First-principles data

1. amorphous oxide with a metal composition of In:Ga:Zn = 5:1:3, O atom (bonded to 4 In at 2.14 to 2.29 Å), defect-free, quenched sample 5: LAK on r2SCAN geometries (remark: such values missed their lab check; a learned potential made the glass; the sign means little, as η is near 1) ¹⁷O quadrupolar coupling constant C_Q 3.54 MHz
2. clean Mo(110) surface, band of the antisymmetric N-C stretch of CH bonded to two C and N (mixed with the rock of CH3 bonded to C; C-C stretch of CH3 bonded to C; one mode per cell) at the reacting site after the step SiH3(NiPr2) → SiH3* + NiPr2*, 1.1 nm² cell: r2SCAN+rVV10 (remark: the product may have lower forms) average interatomic distance in the bonds that stretch 1.492 Å, Cartesian IFC between the bonded atoms in the bond direction 13.0 eV/Å², weight of the assigned motion in the band 41 %
3. (110) CaTiO3/CaZrO3 perovskite SL, 1 and 1 cation planes in turn, stress-free, space group P21/c: PBEsol (remark: not checked against measurements) lowest Γ-point optical phonon frequency (40-atom cell, no LO-TO splitting) 83 1/cm, highest optical phonon frequency at q = 0 (40-atom cell, no non-analytical correction) 782 1/cm
4. Ge(110) with a single hydrogen atom chemisorbed on each first-layer germanium atom, etch step (*Ge)(*GeH)2Ge• + NF3(g) → (*Ge)(*GeH)2GeF + NF2(g) (the dangling bond taking F from NF3), 1.36 nm² cell: r2SCAN+rVV10 (remark: not checked against measurements) pre-reaction adsorption energy (negative = favorable) -0.15 eV, ΔE_rxn with reactants and products at infinite separation -2.32 eV, adsorbed product complex energy with respect to the isolated reactants -2.47 eV, desorption energy of the gas-phase product 0.15 eV
5. gas-phase abstraction Co(N,N,N',N'-tetramethylethylenediamine)Cl2 + OH → Co(CH3N(CH2)CH2CH2N(CH3)CH3)Cl2 + H2O, tmeda: tetramethylethylenediamine: ωB97X-D3(BJ) (remark: spin-contaminated) Hirshfeld charge of Co in the first product 0.19 e
6. the (21-31) twin boundary in hcp Ti: r2SCAN + Landauer transport (remark: this method missed its lab check; may depend on the cell's size) area-specific resistance 3.40 fΩ m², mean electron reflectivity 67.3 %, area-normalised Landauer conductance, G/A 0.1983 ×10¹⁵ S/m²
7. reaction ScCp2Cl(g) + 5/2 SiH3N(CH3)2(g) → ScSi(s) + 25/4 C2H4(g) + SiH3Cl(g) + 5/2 HCN(g) + 1/2 SiH4(g): ωB97M(2) with measured sublimation enthalpies and rev-vdW-DF2's formation energy of the solid (remark: the same calculation in ωB97M-V missed its lab check) ΔHr at 298 K 7.43 eV
8. reaction Rh(EtCp)(chd)* → Rh(cyclo[CH2CHCHCHCHCH])(EtCp)* + H* on Rh(111) precovered with 5.7 NH per nm², 1.57 nm² cell, chd: 1,3-cyclohexadiene: harmonic transition-state theory on r2SCAN+rVV10//rev-vdW-DF2 (remark: the same calculation in rev-vdW-DF2 missed its lab check on clean surfaces' barriers; the slab's lower magnetic state isn't used; may be too fast, as any rise to the separated fragments isn't counted) log10 of the rate constant of the forward reaction in s⁻¹ at 200 °C 0.5, log10 of the rate constant of the forward reaction in s⁻¹ at 300 °C 2.7, log10 of the rate constant of the forward reaction in s⁻¹ at 400 °C 4.3, log10(reaction probability per collision from the gas) at 300 °C, site blocking by the layer ignored -4.8
9. gaseous Mg(vinyl)2, name: divinylmagnesium: G0W0@ωB97X-D3(BJ)//ωB97X-D3(BJ) EB of occupied level 1 (numbered from the HOMO, degenerate levels grouped) 9.3 eV
10. zinc blende Si0.5Ge0.5 (F-43m), Hg_Si center, an ordered alloy, charge 0, spin 1, about C3v symmetry, nucleus: Ge with 4 Si at 2.40 to 2.41 Å, 3.83 Å from the atom with the most spin, mean of 6 alike: PBEsol on HSE06 geometries (remark: the ground state is unsure; the isotropic part lacks core polarization) a_iso(⁷³Ge) -2.71 MHz, ⁷³Ge dipolar hyperfine constant T (A∥ = a_iso + 2T) -0.89 MHz
11. NbN (P-6m2), V_N–Cl complex, Cl next to 6 Nb and 8 N: PBEsol on rescaled r2SCAN geometries (remark: not checked against measurements; the small cell strains the interstitial, raising its energy) binding energy of interstitial chlorine to the vacancy excluding ZPE (positive for attraction) 8.17 eV, vacancy trap binding energy for the chlorine interstitial (attraction positive, r2SCAN ZPVE included) 8.17 eV
12. amorphous oxide with a metal composition of In:Ga:Zn = 2:1:3, O atom (neighbours Zn at 1.90 Å (which has 4 O), Zn at 1.97 Å (4 O), Zn at 1.99 Å (4 O), In at 2.17 Å (5 O); 2.78 Å from the defect) at an O vacancy holding one H (charge -1; as H on metal; the missing O was bonded to 1 In, 1 Ga and 1 Zn; nearest metals Zn at 1.7 Å, Ga at 1.7 Å, In at 2.3 Å, In at 2.8 Å and Zn at 3.2 Å): r2SCAN ΔSCF (remark: not checked against measurements; a learned potential made the glass; it may ionize in a larger cell; metals trap two of the electrons, and in HSE06 such forms are almost never as stable as charge +1; without the cell's charged background, about 0.2 eV higher per unit of positive charge) O 1s XPS binding energy shift vs. the mean over O atoms in the defect-free film -0.44 eV
13. (101)-oriented alpha-cristobalite SiO2 with 4.9 Q3 Si-OH surface sites per nm², band of the O-C stretch of CH3 bonded to O (2 modes per cell) at the reacting site after the step O-H* + SiPh(OMe)3 → O-SiPh(OMe)2* + MeOH, 1.6 nm² cell: rev-vdW-DF2 (remark: such values missed their lab check in r2SCAN+rVV10; the product may have lower forms) harmonic band position averaged over modes with intensities as weights 1055 1/cm
14. SiH3N(CH3)2* → SiH2N(CH3)2* + H* on the Si-terminated tetragonal WSi2(112) surface with 4.0 N(CH3)2/nm² preadsorbed, 1.24 nm² cell: harmonic transition-state theory on rev-vdW-DF2 (remark: this method missed its lab check on clean surfaces' barriers; may be too fast, as any rise to the separated fragments isn't counted) log10 of the rate constant of the forward reaction in s⁻¹ at 200 °C -2.2, log10 of the rate constant of the forward reaction in s⁻¹ at 300 °C 0.2, log10 of the rate constant of the forward reaction in s⁻¹ at 400 °C 1.8, log10(reaction probability per collision from the gas) at 300 °C, site blocking by the layer ignored -13.2
15. intermediate complex in the gas-phase insertion reaction of Ga(CH3)3 with SiHCl forming Ga(SiHClCH3)(CH3)2, singlet, whose only reacting bonds are the old Ga-C and the new Si-C, off the path: r2SCAN-D4//ωB97X-D3(BJ) (remark: not checked against measurements) enthalpy minus the summed enthalpies of the isolated reactants, all at 298 K -87.7 kJ/mol
16. amorphous HfO2 on amorphous Al2O3, O atom (bonded to 3 Al at 1.76 to 1.89 Å; 2.3 Å from the defect's centre; 1.9 Å into the amorphous Al2O3 from the interface) at an O vacancy (charge 0; 0.1 Å into the amorphous Al2O3 from the interface) in a stack: HSE06 ΔSCF (remark: atoms' shifts narrowly missed their lab check; one small model of the interface; a lower structure may be missing) O 1s core-electron binding energy shift (ΔCEBE), zeroed at the interior average of the amorphous Al2O3 film without the defect -0.20 eV
17. the reaction HI* → H* + I* on Ru(0001) precovered with 0.6 cymene per nm², 1.59 nm² cell, cymene: p-cymene: harmonic transition-state theory on rev-vdW-DF2 (remark: this method missed its lab check on clean surfaces' barriers; the path may rise further; any barrier to entering the layer is left out; only an estimate, as no saddle converged) log10(reaction probability per collision from the gas) at 300 °C, site blocking by the layer ignored 0.0
18. reaction in which ClO⁻ in water oxidizes the silicon–silicon bond of the Si model cluster Si(SiH3)3-SiH3, 3 further explicit waters, etchant at 1 mol/L, multistep oxidation: ωB97M-V/SMD//B3LYP-D4 (remark: this method missed its lab check; only the oxidant's O transfer was searched, and its Cl transfer may be much faster) electronic part (gas phase) of the Gibbs activation barrier at 25 °C -76.1 kJ/mol, contribution of implicit solvation to the free energy of activation at 25 °C 58.6 kJ/mol, ZPE part of the Gibbs barrier (25 °C) 10.6 kJ/mol, ΔH_therm contribution to ΔG‡(25 °C) -2.9 kJ/mol, entropic barrier −TΔS‡ at 25 °C 63.5 kJ/mol
19. HfSiO4 (I41/amd), Al_Si–P_Si complex, charge -1, spin 1/2, about C1 symmetry, nucleus: O with 1 P at 1.60 Å and 2 Hf at 2.24 to 2.27 Å, 1.6 Å from the atom with the most spin: HSE06 (remark: this charge is never the stable one) ¹⁷O A-tensor eigenvalue of smallest magnitude -11.4 MHz, ¹⁷O A-tensor eigenvalue of intermediate magnitude -11.7 MHz, ¹⁷O principal hyperfine coupling constant (largest in magnitude) -23.2 MHz, core-polarisation term of the isotropic ¹⁷O HFCC 2.36 MHz
20. Ir(111), with a quarter layer of O in fcc hollows (2×2), C atom (bonded to 3 H and N) of intact adsorbed MeNH2, coverage 0.98 per nm²: RPBE ΔSCF on r2SCAN+rVV10 geometries (remark: its lab check passed, but had no case like this) C 1s binding energy (referenced to the Fermi level, calibrated to one measured line) 285.57 eV
21. the reaction Cu(cyclo[CCH2CH2CHCHCH2CH2CH])* → Cu* + cyclo[CCH2CH2CHCHCH2CH2CH]* on Al/Cu-terminated θ-CuAl2(101): RPBE//rev-vdW-DF2 (remark: this method puts whole depositions too far uphill) surface reaction energy ΔE, each adsorbate in its own cell -0.30 eV
22. (Mg, Ti) co-doped layered hexagonal AlN with 16.7% Mg and 16.7% Ti on the cation sites, layers held flat, clamped to the wurtzite phase's (0001) plane at -3% biaxial strain, one quasi-random Al32Mg8Ti8N48 cell: PBEsol (remark: not checked against measurements) relative energy (wurtzite film = 0) 460.3 meV per formula unit
23. 2×1-reconstructed Si(100) slab with both atoms of every dimer singly F-terminated, F atom (in C4F5; bonded to C; F-C 1.35 Å) of reacted hexafluorobutadiene (split into C4F5 (on Si) and F (on Si)), coverage 0.85 per nm²: HSE06 ΔSCF on r2SCAN+rVV10 geometries (remark: not checked against measurements; other products may be lower) core-level F 1s binding-energy shift relative to F bonded to C in gaseous C4F6, F-C 1.35 Å -0.91 eV
24. ZrSiO4 (I41/amd), Ni migration by the interstitial mechanism, path: the lowest for long-range travel along one line, charge +2: r2SCAN (remark: the supercell may bias an open shell's anisotropy; a doubtful electronic state; not checked against measurements) migration barrier at a hydrostatic volumetric strain of -1.5% 0.827 eV, migration barrier at a hydrostatic volumetric strain of +1.5% 0.722 eV, activation energy for migration under -2% biaxial strain in the (001) plane 0.952 eV, activation energy for migration under +2% biaxial strain in the (001) plane 0.585 eV, activation energy for migration in the most favorable orientation, uniaxially stressed along [100] to -1% strain 0.860 eV, activation energy for migration in the most favorable orientation, uniaxially stressed along [100] to +1% strain 0.772 eV